First-principles data

- cubic tantalum(IV) carbide (space group Fm-3m), freestanding 2.23-nm-thick (100)-oriented thin film, 10-atomic-layer-thick film: r2SCAN (remark: not checked against measurements) excess energy over the bulk crystal (0 K) 0.101 eV/atom, excess energy per nominal surface area (0 K) 1.62 J/m²